We ran RPBE on •Si≡(Ge,O,Si) dangling bond near the interface of the HfO2/SiO2/Si0.75Ge0.25(001) stack with the Si0.75Ge0.25 strained to Si (0.6 Å into the Si0.75Ge0.25 from interface 1, the upper (001) face of Si0.75Ge0.25 against SiO2, total charge 0, reaction: among the atoms of Si-Cl + H2O, a step that breaks Si-Cl and O-H and forms Si-O, Hf-Cl and O-H) (remark: one path at one site in one model; not checked against measurements) and found that its energy of the initial state relative to the neutral passivated site alone and H2O in the gas is 0.78 eV and its energy of the final state relative to the neutral passivated site alone and H2O in the gas is -1.29 eV.